MoSSe (P3m1), In substituting for Mo (site 1 of 4), 1 in 12 by PET-OMat-S+D3(BJ) (machine-learned potential) => energy of substitution 4.2 eV
Ga2 In3 (I4/mmm, No. 139), substitutional Mg on the In site (MgIn) (12-fold site), 1 in 15 by LDA (remark: doubtful: it includes the strain energy of another functional's geometry) => energy of substitution -0.2 eV
Zr2CS MAX phase, substitutional Hf on the Zr site (HfZr), 1 in 16 by PET-MAD-S 1.6 (machine-learned potential) => energy of substitution 0.1 eV
Hf1 S4 Sn1 (P-3m1, No. 164), substitutional Al on the Hf site (AlHf), 1 in 4 by LDA (remark: doubtful: it includes the strain energy of another functional's geometry) => energy of substitution 3.1 eV
Ge1 Sb1 Sc1 Te4 (R3m, No. 160), substitutional Sn on the Sb site (SnSb), 1 in 4 by PBE (remark: doubtful: it includes the strain energy of another functional's geometry) => energy of substitution -0.6 eV
Hf1 Mo1 N2 (P-6m2, No. 187), substitutional Mn on the Mo site (MnMo), 1 in 9 by PBEsol => energy of substitution -0.2 eV
BAlP2 (P-4m2), Hg substituting for Al, 1 in 8 by PBE+D3 (remark: doubtful: it includes the strain energy of another functional's geometry) => energy of substitution 1.8 eV
As6 Ga5 In1 (P3m1, No. 156), substitutional Zn on the Ga site (ZnGa) (site 2 of 5), 1 in 20 by PET-OMat-S+D3(BJ) (machine-learned potential) => energy of substitution 0.4 eV
N3 Sc2 V1 (P-3m1, No. 164), substitutional Ti on the vanadium site (Ti_V), 1 in 4 by optB88-vdW (remark: doubtful: it includes the strain energy of another functional's geometry) => energy of substitution -1.5 eV
As2 Ga1 In2 Sb1 (P3m1, No. 156), substitutional Zn on the Ga site (ZnGa), 1 in 4 by PBEsol => energy of substitution 0.2 eV
Br1 P1 Zn2 (R3m, No. 160), substitutional As on the P site (AsP), under +1% of biaxial strain in the (0001) plane (on the ordered crystal's own axes), 1 in 7 by vdW-DF (remark: doubtful: it includes the strain energy of another functional's geometry) => energy of substitution 0.4 eV
L12 MnPt3, substitutional In on the Mn site (InMn), 1 in 8 by SevenNet-0 (machine-learned potential) => energy of substitution -0.1 eV